Simulation summary

Al2Ga2SbAs3 in Cm, (010) in-plane biaxial strain of +0.75% by DFT-PBE → unit-cell parameter a 13.84 angstrom, b-axis lattice constant 4.126 angstrom, c-axis lattice parameter 7.227 angstrom, density ρ 4.412 g cm⁻³, nearest-neighbor distance averaged over all atoms 2.519 angstrom, shortest center-to-vertex distance in the Ga coordination polyhedron 2.481 angstrom